First-principles data

* a-InGaZnO$_{4}$ obtained at a quenching rate of 3 K ps⁻¹, interstitial H (charge 0; as H on metal; nearest metals In at 2.0 Å, Ga at 2.1 Å, Ga at 2.7 Å, Ga at 2.7 Å and In at 2.8 Å): r2SCAN meta-GGA (remark: not checked against measurements; a learned potential made the glass; the structure isn't a minimum in HSE06; this form is never the stable one in HSE06) standard deviation of the full EPR spectrum due to In, Ga and H hyperfine splittings 31.6 mT, root-mean-square width of the entire electron spin resonance spectrum arising from indium, gallium and hydrogen hyperfine interactions (neglecting the nucleus that broadens it most) 20.4 mT, PR_spin (fraction of cell, ≈170 atoms) 0.032